First-principles data

ωB97M-V//ωB97X-D3(BJ) predicts that the gas-phase ion-pair formation e⁻ + SbCl2(OMe) → SbCl2⁻ + OCH3⁺ (rearranged) + e⁻ (remark: not checked against measurements; a ground state's spin is unsure) has a thermochemical threshold E$_{th}$(0 K) of 8.34 eV.
CCSD(T)//ωB97X-D3(BJ) gives dissociative electron attachment to gas-phase SiOFBr yielding Br⁻ and SiOF (remark: not checked against measurements) a thermochemical threshold E$_{th}$(0 K) of 0.40 eV.
CCSD(T)//ωB97X-D3(BJ) predicts that dissociative ionization of gaseous IrO$_2$Br$_2$ into IrOBr$_2$ + O⁺ + 2 e⁻ by electron impact (remark: not checked against measurements; some of this molecule's thresholds have a large triples correction) has a thermochemical threshold E$_{th}$(0 K) of 16.79 eV.
ωB97M-V//ωB97X-D3(BJ) gives the fragmentation of gaseous SiH$_2$(OSiH$_3$) into SiH$_2$ and SiH$_3$O⁻ upon electron capture (remark: not checked against measurements) a thermochemical threshold E$_{th}$(0 K) of 1.15 eV.
r2SCAN-D4//ωB97X-D3(BJ) predicts that dissociative electron attachment to gas-phase InO(OH) yielding O⁻ and In(OH) (remark: not checked against measurements) has a thermochemical threshold E$_{th}$(0 K) of 1.05 eV.
CCSD(T)//ωB97X-D3(BJ) predicts that the gas-phase ion-pair formation e⁻ + AlH(nBu) → Al(nBu)⁺ + H⁻ + e⁻ (remark: not checked against measurements) has a thermochemical threshold E$_{th}$(0 K) of 8.57 eV.
ωB97M-V//ωB97X-D3(BJ) gives the gas-phase dissociative ionization e⁻ + HfMe(NMe2) → HfMe + NMe2⁺ + 2 e⁻ (remark: not checked against measurements; the spin-orbit correction may lower a closed shell slightly too much; a ground state's spin is unsure; the ion is taken intact, though it has a lower isomer) a thermochemical threshold E$_{th}$(0 K) of 12.74 eV.
ωB97M-V//ωB97X-D3(BJ) gives the gas-phase dissociative electron attachment e⁻ + SnI2 → SnI + I⁻ (remark: not checked against measurements) a thermochemical threshold E$_{th}$(0 K) of -0.41 eV.
r2SCAN-D4//ωB97X-D3(BJ) predicts that the gas-phase dissociative electron attachment e⁻ + HfMeCl2 → HfMeCl⁻ + Cl (remark: not checked against measurements) has a thermochemical threshold E$_{th}$(0 K) of 4.70 eV.
r2SCAN-D4//ωB97X-D3(BJ) predicts that the gas-phase dissociative electron attachment e⁻ + MoOFCl → MoFCl + O⁻ (remark: not checked against measurements) has a thermochemical threshold E$_{th}$(0 K) of 5.35 eV.
r2SCAN-D4//ωB97X-D3(BJ) predicts that GeF(NH$_2$)$_2$⁻ formation through loss of neutral NH$_2$ in DEA to gaseous GeF(NH$_2$)$_3$ (remark: not checked against measurements) has a thermochemical threshold E$_{th}$(0 K) of 1.50 eV.
CCSD(T)//ωB97X-D3(BJ) gives O⁻ formation by electron impact on gas-phase ClNO$_2$ (ion-pair channel, with ClNO⁺ left as a weakly bound complex) (remark: not checked against measurements) a thermochemical threshold E$_{th}$(0 K) of 11.98 eV.
ωB97M-V//ωB97X-D3(BJ) predicts that the gas-phase dissociative ionization e⁻ + GeH2Et2 → GeH2Et⁺ + C2H5 + 2 e⁻ (remark: not checked against measurements) has a thermochemical threshold E$_{th}$(0 K) of 10.29 eV.
B2GP-PLYP-D3(BJ)//ωB97X-D3(BJ) gives the electron-induced dipolar dissociation of gaseous GeH$_3$(NiPr$_2$) into H⁻ and GeH$_2$(NiPr$_2$)⁺ (remark: not checked against measurements) a thermochemical threshold E$_{th}$(0 K) of 8.81 eV.
CCSD(T)//ωB97X-D3(BJ) predicts that the electron-induced dipolar dissociation of gaseous GeClBr$_3$ into Cl⁻ and GeBr$_3$⁺ (remark: not checked against measurements) has a thermochemical threshold E$_{th}$(0 K) of 8.23 eV.
r2SCAN-D4//ωB97X-D3(BJ) predicts that the gas-phase dissociative electron attachment e⁻ + AsH2(SiMe3) → AsH2⁻ + SiMe3 (remark: not checked against measurements) has a thermochemical threshold E$_{th}$(0 K) of 1.64 eV.